## hexagonal ZrMoN2 (P-6m2), substitutional P on the N site (next to 3 Mo and 2 Zr), 1-in-16 replacement
HSE06 results
ΔE_sub: 1.20 eV

## coesite (silicon(IV) oxide), substitutional Li on the Si site (site 1 of 2), 1-in-8 replacement
WC results
remark: doubtful: it includes the strain energy of another functional's geometry
ΔE_sub: 9.74 eV

## rhombohedral uranium difluoride dioxide (R-3m), two-dimensional structure, 4-layer slab
r2SCAN+rVV10+SOC results
CBM depth below vacuum: 6.82 eV

## cubic ScFe4Ga (F-43m)
OFR2 results
DOS within ~0.4 eV of EF: 0.860 states/eV per atom
spin polarisation near the Fermi level: -26.24 %
largest on-site spin moment: 2.010 Bohr magnetons

## Rh6Zn5B (Immm), (001) surface, 6.1 Å film
r2SCAN results
E_surf: 1.75 J/m2

## rhombohedral TiNb5Ge3 (R3)
HSE06 results
DOS within ~0.4 eV of EF: 0.416 states/eV per atom

## tetragonal Rb2CoF4 (I4/mmm)
r2SCAN results
unit-cell edge length a: 4.130 Å
c-axis lattice parameter: 13.62 Å
density: 4.371 g/cc
mean nearest-neighbour distance: 2.256 Å
min. internuclear distance: 2.005 Å
expt.: a = 4.135, c = 13.67 Å (K2NiF4 type)

## cubic Ba2YAuO6 (Fm-3m), neutral Y on the Au site, 40-atom cell, chemical potentials of the pure elements
mBEEF results
remark: doubtful: it includes the strain energy of another functional's geometry
ΔEf: -5.32 eV

## trigonal Sr2In (P31m), substitutional Ag on the In site (6-fold site), 1-in-9 replacement
r2SCAN results
unit-cell edge length a: 9.293 Å
c-axis lattice parameter: 4.835 Å
average distance from the dopant site to its 6 nearest neighbors: 3.292 Å
volume change per atom: -0.630 %

## monoclinic TaMoS2Se2 (P2/m)
LDA results
remark: doubtful: it includes the strain energy of another functional's geometry
enthalpy of formation: -0.95 eV/atom

## hexagonal Bi2Ge3O9 (P6_3/m), substitutional Ga on the Ge site, 1-in-6 replacement
LDA results
remark: doubtful: it includes the strain energy of another functional's geometry
ΔE_sub: 1.45 eV

## CoCuIn3 (P3m1), (11-20) surface, 6.6 Å film
HSE06 results
calculated band gap Eg: 0.00 eV